Simulation summary

compound & symmetry & case & theory & calculated band gap [eV] \\
\hline
tetragonal TaW$_{2}$Nb$_{2}$ & I4/mmm & - & PBE+SOC & 0.0 \\
trigonal ZrSi$_{2}$CGe$_{2}$ & P3m1 & - & RPBE & 0.0 \\
SnPTe3 & C2/m & - & optB88-vdW & 0.0 \\
trigonal Ga$_{3}$Sb$_{2}$As & P3m1 & biaxial ε$_{∥}$ = +0.75%, (0001) plane & PBEsol & 0.0 \\
monoclinic NbCr$_{2}$MoP$_{4}$ & Pm & pressure: 6 GPa & PBE & 0.0 \\
tetragonal CaNdV$_{2}$O$_{5}$ & P4/mmm & - & r2SCAN+rVV10 & 0.0 \\
MoW$_{3}$S$_{2}$Se$_{6}$ & - & 2D sheet & GFN1-xTB (tight binding) & 1.9 \\
Sn$_{2}$ZrTe$_{4}$Se$_{2}$ & - & 2D sheet & rSCAN & 0.0 \\